DFT results

| compound | system | functional | remark | shift in electron barrier height (positive if the EWF increases) [eV] |
|---|---|---|---|---|
| Ti vacancy in a stack of monoclinic ZrO2(010) between TiN(001) electrodes | in the electrode's outer plane at interface 1, at a site bonded to 5 N + 1 O, 9.2×10¹³ per cm² | r2SCAN | one site in one model; includes a wider rearrangement of the stack; another form of the defect shifts it differently; only its sign was checked against measurements | 0.04 |
| oxygen vacancy in TiN(001)/amorphous Ta2O5/TiN(001) capacitor stack with 5.2 nm⁻² of additional oxygen | 2.0 Å from the electrode's outer plane at interface 1, at a site bonded to 1 Ta + 1 Ti, 8.6×10¹³ per cm² | PBEsol | one site in one model; only its sign was checked against measurements | 0.01 |
| interstitial O in a TiN(001)/a-HfO2/TiN(001) stack | 1.7 Å from the electrode's outer plane at interface 1, 8.6×10¹³ per cm² | r2SCAN | one site in one model; the defect moves or rebonds away from this site; includes a wider rearrangement of the stack; only its sign was checked against measurements | 0.25 |
| interstitial O in a stack of orthorhombic Hf0.5Zr0.5O2 between TiN(111) electrodes with 5.6 more O per nm² | 2.6 Å inside the electrode from interface 1, 6.3×10¹³ per cm² | HSE06 | one site in one model; run without spin; only its sign was checked against measurements | 0.05 |
| an O vacancy in a stack of amorphous SiO2 between Mo(110) electrodes with 1.8 more O per nm² | 1.7 Å from the electrode's outer plane at interface 1, at a site bonded to 2 Mo + 1 Si, 8.9×10¹³ per cm² | HSE06 | one site in one model; only metastable here; includes a wider rearrangement of the stack; only its sign was checked against measurements | 0.15 |
| O vacancy in W(110)/m-HfO2(010)/W(110) with Δn_O = +5.6 nm⁻² | 1.9 Å from the electrode's outer plane at interface 2, at a site bonded to 2 Hf + 1 W, 9.4×10¹³ per cm² | LAK | one site in one model; only its sign was checked against measurements | -0.10 |
| N vacancy in a stack of amorphous HfO2 and amorphous SiO2 between TiN(001) electrodes with 1.7 more O per nm² | in the electrode's outer plane at interface 1 (with the amorphous HfO2), at a site bonded to 5 Ti, 8.6×10¹³ per cm² | r2SCAN | one site in one model; only its sign was checked against measurements | -0.08 |
| H_O in the Pt(111)–m-HfO2(010)–Pt(111) capacitor stack | 1.7 Å from the electrode's outer plane at interface 1, at a site bonded to 2 Hf + 1 Pt, 9.4×10¹³ per cm² | PBEsol | one site in one model; only its sign was checked against measurements | -0.25 |
| C_O in the TaN(001)/a-Al2O3/TaN(001) stack with 4.8 excess O per nm² | 2.1 Å from the electrode's outer plane at interface 1, at a site bonded to 2 Al + 1 Ta, 8.0×10¹³ per cm² | PBEsol | one site in one model; only its sign was checked against measurements | 0.13 |
| an O vacancy in a stack of amorphous HfO2 between TaN(001) electrodes | 2.1 Å from the electrode's outer plane at interface 1, at a site bonded to 3 Hf + 1 Ta, 8.0×10¹³ per cm² | r2SCAN | one site in one model; only its sign was checked against measurements | 0.07 |
| H_O in the TiN(001)/a-SiO2/TiN(001) stack with 1.7 excess O per nm² | 2.0 Å from the electrode's outer plane at interface 1, at a site bonded to 2 Si + 1 Ti, 8.6×10¹³ per cm² | PBEsol | one site in one model; another form of the defect shifts it differently; only its sign was checked against measurements | 0.14 |
| Al_Hf in the Ti3AlC(001)/a-HfO2/Ti3AlC(001) stack | 2.9 Å from the electrode's outer plane at interface 1, at a site bonded to 1 Al + 5 O, 7.2×10¹³ per cm² | LAK | one site in one model; includes a wider rearrangement of the stack; another form of the defect shifts it differently; only its sign was checked against measurements | -0.19 |
| Mg-for-Hf substitution in a metal-insulator-metal structure of monoclinic HfO2(010) with Mo(110) contacts and 5.6 nm⁻² of excess O | 3.2 Å from the electrode's outer plane at interface 1, in the monoclinic HfO2, at a site bonded to 7 O, 9.4×10¹³ per cm² | PBEsol | one site in one model; only its sign was checked against measurements | 0.38 |
| La substituting for Al in amorphous Al2O3 sandwiched between Ru(0001) electrodes | 2.8 Å from the electrode's outer plane at interface 1, at a site bonded to 3 O + 2 Ru, 10.5×10¹³ per cm² | PBEsol | one site in one model; the defect moves or rebonds away from this site; includes another atom's leaving its site; another form of the defect shifts it differently; only its sign was checked against measurements | 0.00 |
| W on Hf's site in a stack of orthorhombic Hf0.5Zr0.5O2 between W(001) electrodes | 1.7 Å from the electrode's outer plane at interface 1, at a site bonded to 6 O, 7.5×10¹³ per cm² | r2SCAN | one site in one model; the defect moves or rebonds away from this site; includes another atom's leaving its site; another form of the defect shifts it differently; only its sign was checked against measurements | 0.28 |
| Al in place of Hf in a stack of (001) monoclinic HfO2 between (001) TaC electrodes | 2.2 Å from the electrode's outer plane at interface 1, at a site bonded to 1 C + 5 O, 7.5×10¹³ per cm² | HSE06 | one site in one model; only its sign was checked against measurements | 0.16 |
| interstitial N in a metal/insulator/metal stack of amorphous SiO2 between Ru(0001) electrodes, with 1.1 more O per nm² | 1.0 Å from the electrode's outer plane at interface 1, 10.5×10¹³ per cm² | r2SCAN | one site in one model; only its sign was checked against measurements | 0.06 |
| Al_Si in the W(110)/a-SiO2/W(110) stack with 1.8 excess O per nm² | 3.0 Å from the electrode's outer plane at interface 1, in the amorphous SiO2, at a site bonded to 4 O, 8.8×10¹³ per cm² | r2SCAN | one site in one model; includes another atom's leaving its site; includes a wider rearrangement of the stack; another form of the defect shifts it differently; only its sign was checked against measurements | 0.37 |
| interstitial N in a stack of amorphous Al2O3 between Mo(110) electrodes | 1.3 Å from the electrode's outer plane at interface 1, 8.9×10¹³ per cm² | HSE06 | one site in one model; only its sign was checked against measurements | -0.08 |